First-principles data

When a sodium diselenide(11-20) slab (P6_3/mmc) (thickness t = 11.6 Å) is calculated with hybrid DFT (HSE06), the electron affinity χ is 3.3 eV.
We ran hybrid DFT (HSE06) on a sheet of AuPS2 (remark: doubtful) and found that its electron affinity χ is 3.7 eV.
We ran r²SCAN50 on a neutral As antisite on the P site (site 1 of 3) in Al4GaP3As2 (Cm) (30 atoms/cell) and found that its calculated largest eigenvalue gap in the neighborhood of the Fermi level is 4.101 eV and its calculated ε(lowest unoccupied) − ε(highest occupied) is 4.101 eV.
When the (110) surface of IrRhNi2Al4 (P4/mmm) (4.1 Å film) is calculated with DFT-PBEsol, the work function φ is 4.9 eV.
We ran DFT (r2SCAN) on Sr2AgPdNi8 (P-6m2) and found that its formation enthalpy is 0.0 eV per atom.
When In4GaP4As (I-4m2) is calculated with DFT (r2SCAN) (remark: doubtful: it includes the strain energy of another functional's geometry), the formation enthalpy is -0.4 eV per atom.
We ran optB86b-vdW on a neutral Sn vacancy in ZrSnS3Se (Imm2) (supercell size: 24 atoms, reference: pure elements) (remark: doubtful: it includes the strain energy of another functional's geometry) and found that its formation energy E_f is 2.9 eV.
We ran WC on In2Au2Sn3 (I4mm) and found that its density of electronic states g(E) within roughly 0.4 eV on either side of the Fermi level is 0.401 states/eV per atom.
When L12 Fe3Ni is calculated with DFT (LDA), the net magnetic moment μ is 1.9 μB per atom.
We ran r²SCAN+rVV10 on a MgNi2Si2(1 0 0) slab (I4/mmm) (thickness t = 5.7 Å) and found that its E_surf is 1.7 J/m².
We ran hybrid DFT (HSE06) on N substituting for C in Si3C (P-6m2) (1 in 8) (remark: doubtful) and found that its density of electronic states g(E) within roughly 0.4 eV on either side of the Fermi level is 0.124 states/eV per atom.
When a neutral Ga vacancy (site 2 of 3) in ZnGa8Al2 (P4/mmm) (33-atom cell) is calculated with DFT (LDA), the density of electronic states g(E) within roughly 0.4 eV on either side of the Fermi level is 0.386 states/eV per atom.